## Cu6InSn (P4/mmm), +0.5% biaxial strain in the (001) plane
DFT-PBE results
DOS within ~0.2 eV of EF: 0.305 states/eV per atom
avg. in-plane stress (+ = tension): 0.799 GPa

## CrPtSe2 (P-3m1)
MACE-MPA-0 (machine-learned potential) results
stiffness matrix element C11: 91.33 GPa
stiffness matrix element C12: 114.2 GPa
stiffness matrix element C13: 64.58 GPa
stiffness matrix element C33: 172.8 GPa
stiffness matrix element C44: -54.07 GPa

## ordered Sc0.75In0.25N (C2/m), C2/m order with 42% unlike pairs
DFT-PBE results
volume: 11.9 Å³ per atom

## ZnPb3O4 (P4mm), +1% uniaxial strain along [100]
revPBE+D3(BJ) results
electron band mass: 0.37 m₀

## Hf2VSe6, two-dimensional structure, +0.5% biaxial strain in its plane
DFT-PBE results
DOS within ~0.2 eV of EF: 0.536 states/eV per atom
spin polarization around the Fermi energy: 83.91 %
largest on-site spin moment: 1.248 μ_B
energy relative to the unstrained structure: 0.431 meV/atom
average in-plane stress (tensile positive): 0.364 N/m

## Ga5ScN6 (R3)
DFT (r2SCAN) results
volume: 11.9 Å³ per atom

## ScHfCo2 (Pm-3m)
DFT-PBEsol results
calculated energy gap: 0.00 eV

## AuBiS2 (P3m1)
HSE06+D3(BJ) results
calculated energy gap: 0.00 eV

## lutetium hexaboride (LuB6) (Pm-3m)
r2SCAN+rVV10 results
DOS within ~0.2 eV of EF: 0.113 states/eV per atom
modulus of rigidity (Hill average): 65.43 GPa
VRH Young's modulus: 175.3 GPa
stiffness matrix element C11: 468.1 GPa
stiffness matrix element C12: 39.30 GPa
stiffness matrix element C44: 20.83 GPa

## Nb2TiWO8 (Cm), -1.5% uniaxial strain along [001]
DFT-PBEsol results
volume: 12.4 Å³ per atom

## Ag12Sn3Sb (Pmm2)
DFT (r2SCAN) results
largest Ag–ligand distance in the first coordination shell: 3.124 Å

## ZrPtSSe3 (P3m1)
LDA+SOC results
DOS within ~0.2 eV of EF: 0.209 states/eV per atom